Simulation summary

| Formula | Symmetry | Case | Theory | Remark | Result |
|---|---|---|---|---|---|
| V_N–O complex near the Si3N4/polar GaN interface | - | 1.4 Å into the amorphous Si3N4 from interface 2, the N face, (000-1), of GaN against Si3N4 | DFT (r2SCAN) | one site in one model; a metastable level in HSE06; the same calculation in HSE06 missed its lab check | 0/-1 CTL relative to the GaN VBM 0.87 eV |
| α-cristobalite SiO2(101) with 4.9 single silanols per nm² | - | C atom (in C7H15N2, which has no bond to the surface; bonded to N and 2 C; one of 2 alike) of reacted N,N'-dimethyl-2,4-pentanediimine (enamine) (turned into C7H15N2 (with H from the slab, with no bond to the surface)), coverage 0.61 per nm² | HSE06 ΔSCF on r2SCAN+rVV10 geometries | not checked against measurements; other products may be lower | core-level C 1s binding-energy shift (relative to C bonded to N and 2 C in gaseous Hnacnac, a mean over 2 such atoms) 1.47 eV |
| B1-phase GaN with Be occupying 4.17% and Si occupying 4.17% of cation sites | - | stress-free, one quasi-random Ga44Be2Si2N48 cell | r2SCAN+rVV10 | - | mean Bader net atomic charge on gallium 1.76 e; mean Bader net atomic charge on silicon 3.11 e; mean Bader net atomic charge on beryllium 1.74 e; mean Bader net atomic charge on nitrogen -1.82 e |
| amorphous In-Ga-Zn oxide (In:Ga:Zn = 3:2:1) | - | O atom (bonded to 2 In and 2 Ga at 1.91 to 2.28 Å), defect-free, quenched sample 3 | LAK on r2SCAN geometries | such values missed their lab check; a learned potential made the glass; the sign means little, as η is near 1 | NQCC C_Q for ¹⁷O 2.32 MHz |
| rhombohedral lanthanum aluminate | R-3c, #167 | V_O-V_O associate, charge 0 | DFT (r2SCAN) | the vacancy's electrons may be shared out unevenly | net atomic charge from Bader analysis for one Al atom 1.3 Å from the center of the defect 1.17 e; q_Bader(La) averaged over 2 atoms 2.3 Å from the defect center 1.94 e; net atomic charge from Bader analysis for one O atom 2.3 Å from the center of the defect -1.59 e; net atomic charge from Bader analysis for one O atom 2.8 Å from the center of the defect -1.58 e; net atomic charge from Bader analysis for one Al atom 3.0 Å from the center of the defect 2.21 e; q_Bader(O) averaged over 2 atoms 3.0 Å from the defect center -1.58 e |
| oxygen vacancy near the a-SiO2/β-Ga2O3(-201) interface | - | 1.2 Å into the β-Ga2O3 from interface 2, total charge +1, reaction: H in the O vacancy → the vacancy + H on a nearby anion | HISS | one path at one site in one model; not checked against measurements | activation barrier in the forward direction 2.36 eV; reverse activation energy 0.59 eV; reaction energy (negative = exothermic) 1.77 eV |
| Pt(111), with a quarter layer of O in fcc hollows (2×2) | - | surface Pt atom (bonded to 9 Pt, and to C of the adsorbate; 1.0 Å below the adsorbate-free surface's top heavy atom) beside the adsorbed product of the step RuCp2 → C10H9Ru* + H* (RuCp2 dissociates at a C-H bond of a ring), coverage 0.94 per nm² | r2SCAN ΔSCF on r2SCAN+rVV10 geometries | its lab check passed, but had no case like this; the program warned about the relaxation's electronic state; the product may have lower forms | Pt 4f7/2 binding energy (referenced to the Fermi level, calibrated to one measured line) 71.78 eV; XPS chemical shift of Pt 4f7/2 from the substrate component 0.72 eV; ΔBE_initial(Pt 4f7/2) vs. substrate peak 0.26 eV; final-state contribution to the Pt 4f7/2 core-level shift relative to the substrate peak 0.46 eV |
| rock salt magnesium oxide | - | Sc_Mg-Ti_Mg associate, in its lowest form at each charge | DD-r2SCAN | the pair may not be bound; not checked against measurements | (2+/+) CTL above the VBM 5.37 eV; ∂(ε(+2/+1) − E_VBM)/∂P -1 meV/GPa; rate of change with pressure of EC − ET for the (+2/+1) level 66 meV/GPa |
| Si(100)-(2×1), with one Cl on each dimer atom | - | etch step Cl2(g) → Cl (held as an anion, near the surface but with no covalent bond to it) + Cl (on the site's own Si and its neighbour Ge), with the surface's Si-Ge parted (the first reaction of Cl2 near the Si-Ge back bond of (*Ge)2(*GeCl)SiCl; Ge in place of three of the site's Si neighbours), 1.18 nm² cell | transition-state theory on RPBE//r2SCAN+rVV10 | r2SCAN+rVV10 missed its lab check on barriers; another bond may react more easily | log10 of the forward rate per vacant site (s⁻¹) from the gas at a reactant partial pressure of 1 Torr and 25 °C -18.9; log10 of the forward rate per vacant site (s⁻¹) from the gas at a reactant partial pressure of 1 Torr and 250 °C -9.7; log10 of the forward rate per vacant site (s⁻¹) from the gas at a reactant partial pressure of 1 Torr and 600 °C -4.7 |
| monoclinic ZrO2 | P21/c | In on Zr's site, charge 0, spin 1/2, about C1 symmetry, nucleus: O with 2 Zr at 2.09 to 2.13 Å and 1 O at 2.33 Å, with the most spin | r2SCAN on HSE06 geometries | a lower, rearranged state exists | e²qQ/h for ¹⁷O -10.7 MHz; spin-up minus spin-down electron count in the atom's Voronoi cell 0.588 electrons |
| bixbyite indium oxide | - | Al_In-Al_In associate, charge +1, spin 1/2, on the In site with 6 O at a mean 2.18 Å and the In site with 6 O at a mean 2.19 Å, about C1 symmetry, nucleus: O with 1 Al at 1.88 Å and 2 In at 2.32 to 2.34 Å, with the most spin | hybrid DFT (HSE06) | - | ¹⁷O A-tensor eigenvalue of smallest magnitude 69.3 MHz; principal component of A(¹⁷O) with the second-largest magnitude 70.0 MHz; largest-magnitude principal value of the ¹⁷O hyperfine tensor -262 MHz; A_iso^core(¹⁷O) 95.5 MHz |
| pristine copper (111) substrate | - | surface Cu atom (bonded to 9 Cu, and to Al of the adsorbate; level with the adsorbate-free surface's top heavy atom; one of 3 alike) beside intact adsorbed Al2Cl6, coverage 1.14 per nm² | r2SCAN ΔSCF on r2SCAN+rVV10 geometries | its lab check passed, but had no case like this; partly dissociated, with a bond stretched by over 18%; at best metastable, as a reacted form is lower | Cu 2p3/2 binding energy (referenced to the Fermi level, calibrated to one measured line) 932.79 eV; XPS chemical shift of Cu 2p3/2 from the substrate component -0.01 eV; ΔBE_initial(Cu 2p3/2) vs. substrate peak -0.03 eV; final-state contribution to the Cu 2p3/2 core-level shift relative to the substrate peak 0.02 eV |
| Ti-substituted HfO2 with the tetragonal P42/nmc structure and an Ti cation fraction of 12.5% | - | clamped to the polar phase's (111) plane at -2% biaxial strain, in its own lowest orientation, one quasi-random Hf28Ti4O64 cell | r2SCAN+rVV10 | not checked against measurements; the tetragonal cell is distorted, and is tetragonal only on average | minimum pseudocubic lattice parameter 5.023 Å; intermediate-length cell edge in the pseudocubic setting 5.032 Å; largest of the three pseudocubic cell lengths 5.196 Å |
| wurtzite aluminum nitride | P63mc, #186 | B_Al-Li_Al associate, charge 0, spin 1, about C1 symmetry, nucleus: Al with 4 N at 1.87 to 1.96 Å, 1.96 Å from the atom with the most spin | DD-PBE0 on HSE06 geometries | - | quadrupole coupling constant CQ(²⁷Al) 6.27 MHz; spin-up minus spin-down electron count in the atom's Voronoi cell -0.001 electrons |
| MoO2 adsorbed on Si-terminated Mo3Si(110) precovered with 8.9 O per nm² | - | 1.35 nm² cell | optB88-vdW//rev-vdW-DF2 | the same calculation in rev-vdW-DF2 missed its lab check on clean surfaces; the surface itself rearranges; the layer rearranges into a lower form than its reference; the layer has a lower arrangement that the search missed | Ead (negative = bound) -5.84 eV; adsorption energy penalty vs. the clean surface (positive = weaker binding) -0.09 eV |
| Al1 N1 Ti2 | P63/mmc, #194 | Nb_Al center | DFT (r2SCAN) | - | Bader charge on Nb -0.83 e; magnetic moment on the Nb atom 0 Bohr magnetons; defect relaxation volume 2.8 Å3; minimum Nb-Ti distance 2.83 Å; minimum Nb-Al distance 2.96 Å |